Simulation summary

Crystal; Space group; Case; Functional; Remark; Result
Si(SiH3)F2-SiH3 + OH⁻ + N(CH3)4⁺ (aqueous Si–Si cleavage, Si cluster model); -; with 3 extra water molecules treated explicitly, 1 mol L⁻¹ preassembled etchant, via an associative pathway; ωB97M-V/SMD//B3LYP-D4; this method missed its lab check; "ΔEel(separated reactants → reactant complex) -34.7 kJ mol⁻¹; electronic energy of the first saddle point (Si–O bond making with 2 H transfers) relative to the separated-reactant asymptote -30.9 kJ mol⁻¹; ΔEel(separated reactants → intermediate adduct) -134.9 kJ mol⁻¹; electronic energy of the second transition state relative to the separated reactants (Si-Si breaks and H transfer) -80.9 kJ/mol; electronic energy of the product complex relative to the isolated reactants -246.5 kJ mol⁻¹"
unmodified ZrO2(-111) in the monoclinic phase; -; ordered monolayer of the sulfonic acid C12H26O3S (R-SO3H → RSO3* + H*, R = dodecyl, H* on a surface anion), 4.51 × 10¹⁴ molecules/cm², 2 per cell; optB88-vdW on rev-vdW-DF2 geometries; not checked against measurements; grafting energy per molecule from the vapour onto the ungrafted surface (favourable when negative) -3.65 eV
InGaZnO4 quenched into the amorphous state at 270 K ps⁻¹; -; O atom (bonded to 2 In and 2 Zn at 2.04 to 2.37 Å), defect-free, melt-quenched sample 4; r²SCAN with semicore states; "such values missed their lab check; a learned potential made the glass"; ¹⁷O quadrupole coupling constant (C_Q) 2.16 MHz
Hf(HBr)(NH2)Br adsorbed on Hf/N-terminated HfN(100); -; -; optB88-vdW//rev-vdW-DF2; "the same calculation in rev-vdW-DF2 missed its lab check; the program warned about an electronic state"; E_form using solid Hf and HBr, NH3 and H2 gases as references -4.16 eV
transition structure for gas-phase silyl-group transfer between SiCl(CH3)3 and Si2H6 to form CH3SiCl(CH3)SiH3 and SiH3CH3; -; singlet pathway; ωB97X-D3(BJ); -; "d(Si–C) of the forming bond 2.26 angstrom; BO_Mayer(Si–C) of the forming bond 0.45"
gas-phase reaction Ge2H6 → GeH(GeH3) + H2; -; -; ωB97M-V//PBE0-D3(BJ); this method missed its lab check; "ΔH^‡(298 K), single step 189.8 kJ mol⁻¹; Δ‡G (one step, 298 K, 1 bar) 183 kJ mol⁻¹; Δ‡G (one step, 500 K, 1 bar) 179 kJ mol⁻¹; Δ‡G (one step, 700 K, 1 bar) 174 kJ mol⁻¹"
amorphous oxide of In and Ga in the atomic ratio 1:1; -; "Ga atom (neighbours O at 1.84, 1.88, 1.90 and 2.08 Å; nearest metal Ga at 2.85 Å; 2.0 Å from the defect) at an O vacancy (charge +1; the missing O was bonded to 1 In and 2 Ga; nearest metals Ga at 1.7 Å, Ga at 2.0 Å, In at 2.3 Å, In at 3.5 Å and In at 3.5 Å)"; LAK on r²SCAN geometries; "a learned potential made the glass; this form is never the stable one in HSE06"; "s-like net spin within the atom's PAW radius 0.040 electrons; atomic p spin population (PAW sphere) 0.045 electrons; local d spin magnetization in the PAW sphere 0.011 electrons"
BaLi2Si; Pmmn, #59; r2SCAN-optimized geometry with lattice parameters a < c < b; PBEsol; -; Sharvin conductance per unit area through the (111) plane 0.0693 ×10¹⁵ S/m²
amorphous WO3 with 4.1 OH per nm² (a model of tungsten's native oxide); -; (ethylcyclopentadienyl)(pyrrolyl)ruthenium adsorbed, 1.46 nm² cell; optB88-vdW//r²SCAN+rVV10; "not checked against measurements; one patch of a glass that a learned potential made"; molecular ΔE_ads (negative for binding) -1.62 eV
clean Mo(110) surface; -; "MoO2Cl2 adsorbed on a full inhibitor layer of isopropanol (bound by iPrOH → C3H7O* + ½ H2; 3.9 per nm²), less one molecule per cell,, 1.54 nm² slab cell, gas phase at 10 Pa"; transition-state theory on r²SCAN+rVV10; "not checked against measurements; the inhibitors move aside, over an unknown barrier; with estimated vibrations"; log10(θ) at adsorption-desorption equilibrium for the intact molecule, 400 °C, reactions ignored 0.0
a shorted capacitor of polar (Pca21) Hf0.5Zr0.5O2 (001) between Mo(110) electrodes; -; 8 cation planes thick, ordered alloy, bcc Mo strained to fit the film, abrupt single-domain model, polarization counted from cubic fluorite, with 1/2 N added for each outermost cation at its top interface, at the top electrode; RPBE on r²SCAN+rVV10 geometries; "the same calculation in r2SCAN+rVV10 missed its lab check; includes any change in the interface's bonding"; change in the interfacial barrier EC − EF on ferroelectric switching (P away from minus toward the electrode) -0.08 eV
the gas-phase reaction TaCl4(OiPr) → TaCl4 + OiPr; -; -; CCSD(T)//PBE0-D3(BJ); not checked against measurements; enthalpy of bond dissociation at 298 K 415.0 kJ mol⁻¹
α-AlF3 (11-20); -; ligand transfer F* + HCl → Cl* + HF, which hands Cl to a top Al atom (originally bonded to 5 F), 1.39 nm² surface cell; r²SCAN+rVV10; "this method missed its lab check on barriers; a lower path may exist"; "E(TS) − E(adsorbed state) 0.46 eV; transition-state energy relative to the separated reactants -0.39 eV; reverse activation energy from the adsorbed products 0.64 eV; maximum energy climb along the path through desorption, from any state to a later one 1.31 eV"
MgO; Fm-3m; Sn on Mg's site, in its lowest form at each charge; HSE06; not checked against measurements; "hydrostatic strain-induced shift in formation energy for charge state q = 0 at ΔV/V = -1.5% 275 meV; hydrostatic strain-induced shift in formation energy for charge state q = 0 at ΔV/V = +1.5% -266 meV; ΔE_form (-2% biaxial strain, (001) plane, q = 0) 532 meV; ΔE_form (+2% biaxial strain, (001) plane, q = 0) -452 meV; change in defect formation energy at -1% strain under uniaxial stress along [110], charge state 0 118 meV; change in defect formation energy at +1% strain under uniaxial stress along [110], charge state 0 -116 meV"
a-Si3N4 with 4.3 NH2/nm² and 4.3 NH/nm²; -; full inhibitor layer of (3-aminopropyl)triethoxysilane (bound by APTES → SiC9H22NO3* + H*, opening a bond of the surface), surface cell area 1.16 nm², 1.7 molecules nm⁻²; r²SCAN+rVV10; "this method missed its lab check on layers' densities and losses; one patch of a glass that a learned potential made; sensitive to the site; the slab has a lower form; this layer may not form"; "mean reaction energy per molecule -1.72 eV; ΔEr of re-attaching the weakest-held molecule -2.07 eV"
NH2-covered Al-terminated Al3Ta(110); -; surface cell area 1.4 nm²; r²SCAN+rVV10//rev-vdW-DF2; "not checked against measurements; the surface itself rearranges; at best metastable in rev-vdW-DF2; may be far too high, as forms that rebuild the surface were set aside"; mean reaction energy per adsorbate for forming the adlayer from NH3(g) and H2(g), at 15.8 nm⁻² -0.32 eV